Calculated properties

- Zr-Bi compound Zr8Bi in I4/mmm, (001) surface plane, t_film = 6.3 Å: r2SCAN+SOC (remark: doubtful: it includes the strain energy of another functional's geometry) surface energy per unit area 1.49 J m-2
- lanthanum carbide (LaC8) in P6/mmm: r²SCAN lattice parameter a 4.990 Å, lattice parameter c 4.713 Å, density ρ 3.840 g/cc, avg. NN distance rNN 1.580 Å, average nearest-neighbor distance around C (CN = 3) 1.440 Å
- RuRhAlSi in F-43m, neutral Al-on-Si antisite, 32-atom cell, from the pure elements: mBEEF (remark: doubtful: it includes the strain energy of another functional's geometry) formation energy E_f -1.49 eV
- nickel carbodiimide in Cmcm, neutral C-on-N antisite, 32-atom supercell, referenced to the pure elements: BEEF-vdW (remark: doubtful: it includes the strain energy of another functional's geometry) formation energy E_f 1.52 eV
- SrAg2GaGe in I4mm, (100) surface, 6.7 Å film: r²SCAN work function Φ 3.81 eV
- Ta-Ru-Co compound TaRuCo in P6_3/mmc, (10-10) surface plane, t_film = 10.9 Å: r²SCAN work function Φ 4.00 eV
- SrO4Cl2, neutral Sr vacancy in a sheet, 28-atom supercell, referenced to the pure elements: r²SCAN formation energy E_f 8.91 eV
- Pt-In compound PtIn2, (101) slab, film thickness ~11 Å: HSE work function Φ 4.33 eV
- CdAl4Sb4S in R3m: GGA-PBEsol computed widest band gap in the vicinity of the Fermi level 0.564 eV, computed energy gap between occupied and unoccupied states 0.564 eV
- ordered Ba0.25Sr0.75O in Amm2: HSE computed Eg 3.36 eV
- K2NaAg3C6N6 in P-31m, neutral Ag vacancy, 36-atom supercell, referenced to the pure elements: r2SCAN+rVV10 formation energy E_f 2.32 eV
- Y-Sn compound YSn3, (111) slab, film thickness ~11 Å: GGA-PBEsol work function Φ 3.92 eV